Q: What does HSE06 (partly with r2SCAN force constants) + T-matrix and Boltzmann transport give for Al on Ga's site in ZnInGaO4 (R3m) (ordered model, neutral, 1e20 defects/cm³, 300 K, relaxation-time approximation) (remark: the same calculation in r2SCAN missed its lab check; the real, disordered material conducts heat much less well)?
A: The phonon mean free path (MFP) at which cumulative κ reaches 50% of the total is 150 nm.